First-principles data

Calculations on MoKF$_4$ (space group C2/m) with r²SCAN yield a density of 3.43 g/cm^3, an E$_{compound}$ − E$_{competing}$ phases of 51 meV/atom and an E$_{coh}$ of 4.43 eV atom⁻¹. With r²SCAN, we obtain for Ga$_3$ZnZr$_6$ (space group Amm2) a density of 6.87 g/cm^3, an E$_{coh}$ of 4.91 eV atom⁻¹ and a D(E$_F$) of 1.021 per eV per atom. Calculations on Co$_2$O$_5$P (space group Pnma) with r2SCAN+U yield a density of 4.42 g/cm^3 and an E$_{compound}$ − E$_{competing}$ phases of 12 meV/atom. Calculations on BiInCsSb (space group Pc) with r2SCAN+rVV10 yield a density of 5.62 g/cm^3 and an E$_{coh}$ of 2.59 eV atom⁻¹.